First-principles data

Task: estimate the HSE06@PBE result for a sheet of Sb2S3.
Answer: EA 4.0 eV

Task: estimate the GGA-PBEsol result for the (0001) surface of SnGe [R-3m] (7.1 Å film, hydrogen-capped).
Answer: EA 4.5 eV

Task: estimate the GGA-PBE result for the (11-20) surface of rhombohedral In<sub>4</sub>GaAs<sub>2</sub>Sb<sub>3</sub> [R3m] (6.8 Å slab).
Answer: EA 4.3 eV

Q: What does GGA-PBEsol give for a freestanding sheet of rhombohedral GeCrTe<sub>3</sub> [R-3] (thickness 1 layer)?
A: The EA is 4.7 eV.